We ran Stillinger-Weber (force field) on Hg₃Zn₃S₄Te₂ in Cm and found that its Debye characteristic temperature from elastic data is 232.0 K.

When intermetallic Ti₅Cr in Cmmm is calculated with GGA-PBEsol, the Debye characteristic temperature from elastic data is 406.6 K.

We ran GGA-PBEsol on In₃BN₂As₂ in Cm and found that its Debye characteristic temperature from elastic data is 306.0 K.

We ran GGA-PBEsol on MgIn₂Te₄ (magnesium indium telluride) in I4/m and found that its Debye characteristic temperature from elastic data is 151.5 K.

When TlScCl₂F₄ in C2/m is calculated with GGA-PBEsol, the Debye characteristic temperature from elastic data is 243.4 K.

When BaTiN₂ (barium titanium nitride) in I4̄2d is calculated with GGA-PBEsol, the Debye characteristic temperature from elastic data is 331.6 K.

When Sr₃ZnN₂O in P4/mmm is calculated with GGA-PBEsol, the Debye characteristic temperature from elastic data is 377.5 K.

We ran GGA-PBEsol on V₄CN₃ in P2/m and found that its Debye characteristic temperature from elastic data is 901.1 K.

We ran GGA-PBEsol on intermetallic PtPd₂Al in Fmmm and found that its Debye characteristic temperature from elastic data is 274.7 K.

When VReSb₄ (vanadium rhenium antimonide) in Cm is calculated with GGA-PBEsol, the Debye characteristic temperature from elastic data is 294.7 K.

When Li₂TlSbBr₆ in R3̄ is calculated with optB88-vdW, the Debye characteristic temperature from elastic data is 137.6 K.

When intermetallic MoMnAl in I4mm is calculated with GGA-PBEsol, the Debye characteristic temperature from elastic data is 558.9 K.